With transition-state theory on RPBE//r2SCAN+rVV10, we obtain for the reaction SiH4(g) + H* → SiH3* + H2(g) (exchange with a surface group; the molecule's Si atom gives one of its own H atoms to the leaving group, and takes the surface's) at a surface Si atom on H-covered Si(001)-2×1, strained by −1.5% in its plane (2.29 nm² cell) (remark: not checked against measurements) a log₁₀ of the rate of crossing the barrier from the gas, per free site, in s⁻¹, at p = 1 Torr and T = 400 °C of -12.4, a log₁₀ of the rate of crossing the barrier from the gas, per free site, in s⁻¹, at p = 1 Torr and T = 600 °C of -8.2, a log₁₀ of the rate of crossing the barrier from the gas, per free site, in s⁻¹, at p = 1 Torr and T = 800 °C of -5.5 and a log₁₀ of the rate of crossing the barrier from the gas, per free site, in s⁻¹, at p = 1 Torr and T = 1000 °C of -3.7.

Calculations on the etch step (*O)SiF3 + MeOH(g) → *OH + SiF3(OCH3)(g) (MeOH breaking the last Si-O back bond; once the site has reacted with 1 HF) on α-quartz SiO2(0001) with 9.7 geminal silanols per nm² (1.44 nm² cell) with transition-state theory on r2SCAN+rVV10 (remark: this method missed its lab check on barriers) yield a base-10 logarithm of the reaction rate in s⁻¹ per unoccupied site, starting from the gaseous reactant at 1 Torr and 25 °C of -7.9, a base-10 logarithm of the reaction rate in s⁻¹ per unoccupied site, starting from the gaseous reactant at 1 Torr and 250 °C of -4.3, a base-10 logarithm of the reaction rate in s⁻¹ per unoccupied site, starting from the gaseous reactant at 1 Torr and 600 °C of -2.2, a log10 of the rate constant in s⁻¹ for reaction from the adsorbed state at 25 °C of -5.4, a log10 of the rate constant in s⁻¹ for reaction from the adsorbed state at 250 °C of 2.8 and a log10 of the rate constant in s⁻¹ for reaction from the adsorbed state at 600 °C of 7.2.